DFT results

La-Co-Ru compound LaCo4Ru [Cmmm], (221) slab; PBEsol; electron work function 3.82 eV
C3FeHf4P2 [P2_1/m], (10-2) slab; r2SCAN; electron work function 4.24 eV
Mn2Al5 [P63/mmc], (11-20) surface; r2SCAN; electron work function 4.12 eV
FeCo2B (iron cobalt boride) [Pnma], (021) slab; r2SCAN; electron work function 4.61 eV
ScHg2Sn [Cmcm], (221) surface; r²SCAN+rVV10; electron work function 4.17 eV
Y-Cr-Ru compound YCrRu [Imma], (001) slab; r2SCAN; electron work function 3.52 eV
Ti-Mo-Fe-Sn compound Ti2MoFe4Sn [P4/mmm], (112) slab; r2SCAN; electron work function 4.36 eV
Sc6Rh8Ir8Ge7 [Fm-3m], (100) surface; r2SCAN; electron work function 4.60 eV
MoN2 (molybdenum nitride) [P-6m2], (0001) slab; r2SCAN; electron work function 6.73 eV
WReCo2B2 [Pmn21], (120) surface, no spin; r2SCAN; electron work function 5.11 eV
Ta-Nb-Co compound Ta2NbCo9 [P-3m1], (20-21) slab; r2SCAN; electron work function 4.93 eV
B3LaMnSi [I4/mmm], (116) slab; r2SCAN; electron work function 3.72 eV
Ni4Sb3Te2 [R-3m], (0001) slab, no spin; r2SCAN; electron work function 4.70 eV
Ti-Mn-Al compound Ti2Mn3Al [P6_3/mmc], (21-30) slab; r2SCAN; electron work function 3.84 eV
CoIr [I41/amd], (112) surface; r2SCAN; electron work function 5.23 eV
LuCoC [P42/mmc], (101) surface; PBEsol; electron work function 3.51 eV
Nb-Be-Sn compound Nb6BeSn [Pm-3], (211) slab; r2SCAN; electron work function 3.81 eV
Zr7N8 [Cmcm], (130) surface; r2SCAN; electron work function 2.31 eV
Ti3Mn2Si3 (titanium manganese silicide) [P6_3/mcm], (10-11) slab; r2SCAN; electron work function 3.70 eV
MgCu2-type Ni2Sc, (331) slab, no spin; r2SCAN; electron work function 3.65 eV
Sc-Ir-Zn-Ga compound ScIrZnGa [F-43m], (110) slab; r2SCAN; electron work function 4.13 eV
Ti-Cu-Al compound Ti2Cu3Al [P6_3/mmc], (11-20) slab; r2SCAN; electron work function 4.33 eV
Co3NiPt5 [Cmcm], (001) surface; r2SCAN; electron work function 5.11 eV
AsB2Ta4V [I4/mcm], (001) slab; r2SCAN; electron work function 4.39 eV
Zr2AlN [P63/mmc], (10-11) surface; r2SCAN; electron work function 3.86 eV
Fe-Rh-Al compound FeRhAl2 [P4/mmm], (102) slab; PBEsol; electron work function 4.80 eV
MoMn2C [Cmcm], (023) surface, no spin; PBEsol; electron work function 4.87 eV
Mo-Mn compound MoMn [Fd-3m], (110) slab; r2SCAN; electron work function 4.56 eV
MnIrAl2 [P4/mmm], (102) surface; r2SCAN; electron work function 4.62 eV
Ca2Mn2C3 (calcium manganese carbide) [C2/m], (20-1) slab; r2SCAN; electron work function 2.18 eV
InSn3Sb [Imma], (101) surface; r²SCAN+rVV10; electron work function 4.41 eV
MoFeSi (molybdenum iron silicide) [Pnma], (210) slab; r2SCAN; electron work function 4.77 eV